First-principles data

At the r2SCAN level, SrHfO3 (P4/mbm) shows an energy per atom referenced to the I4/mcm structure of 6.51 meV per atom.

At the SevenNet-l3i5 (machine-learned potential) level, MnSi2 (Fm-3m) shows an energy per atom referenced to the I4/mcm structure of 85.52 meV per atom.

At the LAK level, AlO3Sc (Pm-3m) (remark: doubtful: it includes the strain energy of another functional's geometry) shows an energy per atom referenced to the I4/mcm structure of 218.9 meV per atom.

According to PBE, AlH4Tl (P4/mmm) has an energy per atom referenced to the I4/mcm structure of 2.34 meV per atom.

According to PBEsol, AlO3Y (R-3c) has an energy per atom referenced to the I4/mcm structure of -19.19 meV per atom.

At the revTPSS level, InSe (P63/mmc) (remark: doubtful: it includes the strain energy of another functional's geometry) shows an energy per atom referenced to the I4/mcm structure of 37.29 meV per atom.

According to PBE+D3(BJ), fluorite-type Al2Cu (remark: doubtful: it includes the strain energy of another functional's geometry) has an energy per atom referenced to the I4/mcm structure of 7.70 meV per atom.

At the PET-MAD-S 1.6 (machine-learned potential) level, InS (P63mc) shows an energy per atom referenced to the I4/mcm structure of 189.6 meV per atom.